crystal & space group & case & theory & remark & volume [Å³ per atom] \\
\hline
CoNiW₂P₄ & P3̄m1 & - & HSE & - & 13 \\
Ag₂PbBr₄ & C2/m & (010) in-plane biaxial strain of -0.75% & HSE & - & 34 \\
K4STe & R-3m & - & GGA-PBEsol & - & 38 \\
ordered Cd₀.₇₅Hg₀.₂₅S₀.₅Se₀.₅ & R3m & - & DFT-LDA & - & 26 \\
ordered AlAs₀.₅Sb₀.₅ & P4̄m2 & - & GGA-PBEsol & - & 26 \\
La₅Al & Cmmm & - & r²SCAN & - & 33 \\
Ba2SSe & R3m & - & r²SCAN & - & 35 \\
IrPt₃Rh₄ & R3̄m & - & DFT-LDA & - & 14 \\
Sn₂TeS₂ & C2/m & - & optPBE-vdW & - & 27 \\
Mg₂NbPb & C2/m & - & OFR2 & - & 20 \\
MgMn₃AuSn & R3m & - & r²SCAN & not the ground state; doubtful & 15 \\
SbS₂ & C2 & - & PET-OMat-S+D3(BJ) (machine-learned potential) & - & 23 \\
Ru4NiPt3P4 & P-43m & - & HSE & - & 14 \\
La2Pd2GeAs & P-6m2 & at 4 GPa & r²SCAN+D3(BJ)-ATM+SOC & - & 22 \\
CaYbCo₄Ge₄ & Cmmm & - & r²SCAN & - & 16 \\
GaO & I4/mmm & - & BEEF-vdW & - & 14 \\
ordered Al₁.₅Ga₀.₅NAs & Amm2 & - & HISS & - & 16 \\
CuHg₂GaS₄ & I4̄ & - & r²SCAN & - & 22 \\
Li₂AlRhO₄ & P2/m & - & GGA-PBEsol & - & 9 \\
RuSi₂ & Fm3̄m & - & OFR2 & - & 15 \\
ordered Al₂Se₀.₅S₂.₅ & P1 & - & PBE0 & - & 23 \\
TiAl₄ & R3̄m & - & r²SCAN+SOC & - & 16 \\
GaAl₂N₂As & P2₁ & - & r²SCAN & - & 14 \\
Cu2HgPbS4 & I-42m & at 4 GPa & HSE & - & 21 \\